Computed values

| Formula | Case | Method | Remark | Result |
|---|---|---|---|---|
| oxygen vacancy near the a-HfO2/a-InGaZn4O7 interface | 2.7 angstroms inside the InGaZn4O7 (amorphous) from interface 1 | TASK | one site in one model; one charge is only metastable; includes a wider rearrangement of the stack; an unsure charge correction; a lower structure may be missing; the same calculation in HSE06 missed its lab check | (+2/+1) charge transition level above the a-InGaZn4O7 VBM 4.30 eV |
| Zn-site W near the a-Al2O3/a-InGaZn4O7 interface | 0.0 angstroms inside the Al2O3 (amorphous) from interface 1 | HISS | one site in one model; one charge is only metastable; the same calculation in HSE06 missed its lab check | (+2/+1) charge transition level above the a-InGaZn4O7 VBM 3.87 eV; (+1/0) charge transition level above the a-InGaZn4O7 VBM 3.84 eV |